| Formula | Space group | System | Method | Remark | Result |
|---|---|---|---|---|---|
| polar orthorhombic HfO2 | Pca2_1 | F(O)-Mg(Hf) associate, charge 0, spin 1/2, on the O site with 3 Hf at a mean 2.10 Å, about C1 symmetry, nucleus: O with 3 Hf at 2.02 to 2.21 Å, 2.6 Å from the atom with the most spin | HSE06 | this charge is never the stable one; the electron may be partly the host's own | ¹⁷O A_iso -12.6 MHz; ¹⁷O anisotropic HFCC A_aniso (A∥ = A_iso + 2A_aniso) -11.4 MHz; ¹⁷O C_Q 1.90 MHz; quadrupolar asymmetry parameter η_Q 0.57; ∫(ρ↑ − ρ↓) dV over the atom's Voronoi cell 0.064 electrons; s-projected spin magnetization within the atom's PAW sphere 0.002 electrons |
| alpha-Al2O3 | R-3c | Ga on Al's site next to Y on Al's site, charge -1, spin 1/2, about C1 symmetry, nucleus: O with 3 Al at 1.82 to 2.01 Å, 2.27 Å from the atom with the most spin | r2SCAN on HSE06 geometries | this charge is never the stable one; in a test radical the isotropic part was over 25% off the all-electron value | ¹⁷O A_iso -79.6 MHz; ¹⁷O anisotropic HFCC A_aniso (A∥ = A_iso + 2A_aniso) -8.55 MHz |
| monoclinic ZrO2 | P2_1/c | Ge(Zr)-F(i) associate, charge 0, spin 1/2, about C1 symmetry, nucleus: O with 1 O at 2.07 Å and 3 Zr at 2.21 to 2.25 Å, part of the defect and with the most spin | DD-PBE0 on HSE06 geometries | a lower, rearranged state exists | ¹⁷O A_iso -51.3 MHz; ¹⁷O anisotropic HFCC A_aniso (A∥ = A_iso + 2A_aniso) -96.4 MHz; ¹⁷O C_Q -8.94 MHz; ∫(ρ↑ − ρ↓) dV over the atom's Voronoi cell 0.605 electrons |
| HfZrO4 | Pc | S(O), polar orthorhombic phase, Hf and Zr in alternate (001) planes, charge +3, spin 1/2, on the O site with 2 Hf and 1 Zr at a mean 2.11 Å, about C1 symmetry, nucleus: O with 1 S at 1.64 Å, 2 Hf at 2.22 to 2.31 Å and 1 Zr at 2.53 Å, 1.64 Å from the atom with the most spin | PBEsol on HSE06 geometries | this charge is never the stable one | ¹⁷O A_iso -6.22 MHz; ¹⁷O anisotropic HFCC A_aniso (A∥ = A_iso + 2A_aniso) -9.54 MHz; ¹⁷O C_Q -8.91 MHz; ∫(ρ↑ − ρ↓) dV over the atom's Voronoi cell 0.055 electrons |